Crystal; System; Method; Smallest bond length d(Rh–Rh) [Å]; Longest Rh–Rh bond length [Å]; Rh(surface)-N(adsorbate) bond distance [Å]
bare Rh(111); "surface Rh atom (bonded to 9 Rh, and to N of the adsorbate; 0.3 Å above the adsorbate-free surface's top heavy atom; one of 3 alike) beside intact adsorbed ZrCp(NMe2)3, coverage 1.01 per nm²"; r2SCAN+rVV10; 2.67; 2.84; 2.14